a-InGaZnO4 functionalized with OH at 6.9 groups/nm², Cl atom (in Cl3Hf; bonded to Hf; one of 2 alike) of the adsorbed product of the step O-H* + HfCl4 → O-HfCl3* + HCl, at a coverage of 0.86/nm²; r²SCAN ΔSCF on r²SCAN+rVV10 geometries (remark: not checked against measurements; one small patch, and a learned potential made the glass; the surface is metastable, as it has a lower form; the product may have lower forms); core-level Cl 2p3/2 binding-energy shift (relative to Cl bonded to Hf in gaseous HfCl4) -2.13 eV; initial-state part of the Cl 2p3/2 shift (relative to Cl bonded to Hf in gaseous HfCl4) -1.31 eV; final-state (screening) part of the Cl 2p3/2 shift (relative to Cl bonded to Hf in gaseous HfCl4) -0.82 eV
unsupported (001) nanosheet comprising 6 cationic layers of orthorhombic Pca21-Hf0.5Zr0.5O2, polar axis c, Hf and Zr in alternate planes, 1×2 cell, with 2 × (OH⁻ added on the positive face and H⁺ added on the negative face), doped with 1 Ge for Hf per 53 Å² cell, dopants in the middle layers; r²SCAN on r²SCAN+rVV10 geometries (remark: not checked against measurements; sensitive to the arrangement of H; its sign can depend on which middle layer the dopants took); change on doping in the vacuum-level step (polarization's positive face minus polarization's negative face) 0.47 eV
a Si dangling bond (backed by three Si) with N in place of the Si near the interface of HfO2 on Si(001), 0.6 Å into the Si from interface 1, the upper (001) face of Si against HfO2; DFT-HSE06 (remark: one site in one model; not checked against measurements); passivation reaction energy (negative if exothermic) exchanging atoms with N2 molecules and Si (Fermi level at mid-gap of Si) -0.68 eV
monoclinic P21/c Hf0.5Zr0.5O2 with 6.25% cation-site Ho doping and 1.56% of O sites vacant for charge compensation, fully relaxed Hf15Zr15Ho2O63 supercell, one special quasi-random structure; DFT-r2SCAN; mean static permittivity (at fixed strain) 18.5; lowest principal static permittivity (at fixed strain) 15.7; middle principal static permittivity (at fixed strain) 19.1; highest principal static permittivity (at fixed strain) 20.7
zinc blende Al0.75Sc0.25N with Hf on 6.25% of the cation sites and compensating vacancies on 2.08% of the cation sites, stress-free, one quasi-random Al32Sc12Hf3N48 cell; DFT-r2SCAN (remark: not checked against measurements); energy relative to the wurtzite phase 133.9 meV per formula unit
clean ruthenium (0001) surface, reaction RuO4 → RuO3* + O* at a full inhibitor layer of (dimethylamino)trimethylsilane (bound by SiMe3(NMe2) → SiC5H14N* + ½ H2; 1.9 per nm²), surface cell area 1.57 nm², p = 10 Pa; transition-state theory on rev-vdW-DF2//r²SCAN+rVV10 (remark: not checked against measurements; from a constrained structure, not a true saddle; its electronic state is in doubt; the inhibitors move aside, over an unknown barrier; with estimated vibrations); log10 of the net rate per site in s⁻¹, ignoring competing reactions (150 °C) 4.3; log10 of the net rate per site in s⁻¹, ignoring competing reactions (250 °C) 4.3; log10 of the net rate per site in s⁻¹, ignoring competing reactions (350 °C) 4.2
ZnEt2 adsorbed on amorphous Si2N2O with 1.7 NH2, 3.4 OH and 3.4 NH per nm², adsorbed without dissociation, 0.85/nm²; ωB97M-V//r²SCAN+rVV10 (remark: not checked against measurements; one small patch, and a learned potential made the glass; the surface is metastable, as it has a lower form); adsorption energy (negative if bound) -0.85 eV
SiO2 (amorphous, surface OH: 4.1 nm⁻²), loss peak (mostly the O-H stretch of OH bonded to Si; the lower in wavenumber of 2 such) in the infrared difference spectrum (after less before, reacting groups only, field normal to the surface, 20 cm-1 line width) of the step O-H* + Si(nPr)Cl3 → O-Si(nPr)Cl2* + HCl, 1.5 nm² surface cell; r²SCAN+rVV10 (remark: not checked against measurements; one small patch, and a learned potential made the glass; the product may have lower forms); infrared intensity lost (per cell, as that of one line of the same height) 5.3 km/mol